Computed values

an intermediate of the gas-phase ligand exchange W(CH3)6 + Zn(C2H5)2 → W(C2H5)(CH3)5 + Zn(C2H5)(CH3) (singlet, with both the old and the new bonds) was studied in PW6B95-D3(BJ)//ωB97X-D3(BJ) (remark: not checked against measurements), where its relative enthalpy ΔH at 298 K (isolated reactants taken as zero) equals -13.4 kJ mol⁻¹.

Within ωB97M-V//ωB97X-D3(BJ), the post-reaction complex of the abstraction RhF6 + SiCl3 → RhF5 + SiCl3F in the gas phase (triplet state) (remark: not checked against measurements) is found to have a relative enthalpy ΔH at 298 K (isolated reactants taken as zero) of -563.1 kJ mol⁻¹.

the post-reaction complex of the abstraction Ta(CH3O)5 + NH2 → Ta(CH3O)4(HCHO) + NH3 in the gas phase (doublet state) was studied in PW6B95-D3(BJ)//ωB97X-D3(BJ) (remark: not checked against measurements), where its relative enthalpy ΔH at 298 K (isolated reactants taken as zero) equals -128.1 kJ mol⁻¹.

Within ωB97M-V//ωB97X-D3(BJ), the gas-phase product complex V(N(CH3)2)3(SiH3)·HN(CH3)2 from the silylation V(N(CH3)2)4 + SiH4 (doublet state) (remark: not checked against measurements) is found to have a relative enthalpy ΔH at 298 K (isolated reactants taken as zero) of 49.0 kJ mol⁻¹.

the reactant complex of the gas-phase abstraction Sc(Me-amd)Cp2 + OH → Sc(CH3NC(CH3)NCH2)Cp2 + H2O (doublet; Me-amd: N,N'-dimethylacetamidinate) was studied in r²SCAN-D4//ωB97X-D3(BJ) (remark: not checked against measurements), where its relative enthalpy ΔH at 298 K (isolated reactants taken as zero) equals -142.8 kJ mol⁻¹.

Within ωB97M-V//ωB97X-D3(BJ), the gas-phase Ta(CH3O)5 + Si2H6 silylation product complex before separation into Ta(CH3O)4(SiH3) and SiH3OCH3 (multiplicity: singlet) (remark: not checked against measurements) is found to have a relative enthalpy ΔH at 298 K (isolated reactants taken as zero) of -13.2 kJ mol⁻¹.

the reactant complex of the gas-phase protolysis In(NH2)Cl2 + NH3 → In(NH2)2Cl + HCl (singlet) was studied in r²SCAN-D4//ωB97X-D3(BJ) (remark: not checked against measurements), where its relative enthalpy ΔH at 298 K (isolated reactants taken as zero) equals -105.9 kJ mol⁻¹.

Within ωB97M-V//ωB97X-D3(BJ), the gas-phase adduct of W(NH2)3Cl2 with NH3 preceding protonolysis to W(NH2)4Cl and HCl (doublet state) (remark: not checked against measurements; strong spin-orbit coupling is left out) is found to have a relative enthalpy ΔH at 298 K (isolated reactants taken as zero) of -68.1 kJ mol⁻¹.